DFT results

BaSr2Cu in R3m, Hf(Sr) (site 1 of 2), 1 of 14 replaced
functional: DFT-HSE06
DOS within ~0.4 eV of EF: 0.928 states/eV per atom

Mg3Y3PtCuZn in P3, neutral Mg interstitial, 27-atom cell
functional: r2SCAN+SOC
DOS within ~0.4 eV of EF: 0.622 states/eV per atom

Y3PdAl5 in P31m
functional: DFT (LDA)
DOS within ~0.4 eV of EF: 0.361 states/eV per atom

AgCuNiSn in Ama2, Au substituting for Cu, 1 in 8
functional: DFT-HSE06
DOS within ~0.4 eV of EF: 0.310 states/eV per atom

Ag7Cu2 in C2/m, neutral Cu(Ag) (site 2 of 4), 36-atom simulation cell
functional: r2SCAN+SOC
DOS within ~0.4 eV of EF: 0.273 states/eV per atom

PdZrWSe6, neutral Va(Se) (site 2 of 6) in a sheet, 27-atom simulation cell
functional: DFT (LDA)
DOS within ~0.4 eV of EF: 0.270 states/eV per atom

Pt2Pd4B in Fddd, neutral Pd vacancy, 28-atom cell
functional: DFT-r2SCAN
DOS within ~0.4 eV of EF: 0.888 states/eV per atom

Sc3Ni2In4 in P-6, Cd(In) (11-fold site), 1 of 12 replaced
functional: DFT-HSE06
DOS within ~0.4 eV of EF: 0.286 states/eV per atom

UMoC2 in Pnma
functional: HLE17
DOS within ~0.4 eV of EF: 1.416 states/eV per atom

CaPt6B2 in P-31m
functional: DFT-HSE06
DOS within ~0.4 eV of EF: 0.233 states/eV per atom

LaIrIn4 in Pmma, neutral Va(Ir), 24-atom simulation cell
functional: DFT-HSE06
remark: doubtful: the average over energy may be far from the value at the Fermi level itself, and can even change the other way
DOS within ~0.4 eV of EF: 0.325 states/eV per atom

Rh2Ga2Ge in P-3m1, neutral Rh-on-Ge antisite, 30-atom cell
functional: DFT-PBEsol
DOS within ~0.4 eV of EF: 0.554 states/eV per atom